Calculated properties

At the HSE06 on r2SCAN geometries level, interstitial Al at the perfect 60° dislocation in Si (Fd-3m) (Burgers vector 1/2⟨110⟩, line along ⟨110⟩, glide plane (111), core structure: glide set, with a 5/7 ring and its core atoms paired along the line, one defect per 15.4 Å of line) (remark: not checked against measurements) shows a stable q (core site, E<sub>F</sub> − E<sub>V</sub> = E<sub>g</sub>/2) of 1 e, a ground-state charge of the defect in bulk material away from the dislocation, E<sub>F</sub> at the middle of the band gap of 1 e and a charge transition level ε(+2/+1) in the bulk, relative to the VBM of 0.22 eV.

At the HSE06 on r2SCAN geometries level, substitutional P on the As site at the Ga core of the Lomer edge dislocation in GaAs (F-43m, No. 216) (Burgers vector 1/2⟨110⟩, line along ⟨110⟩, glide plane (001), core structure: 5/7 ring, one defect per 16.0 Å of line) (remark: not checked against measurements; the crystal between the cell's cores is strongly sheared) shows a most stable charge state at the dislocation core with the Fermi level 47% of the way up the gap of 0.00 e and a thermodynamically stable defect charge state in bulk, E<sub>F</sub> at 47% of the band gap above the VBM of 0.00 e.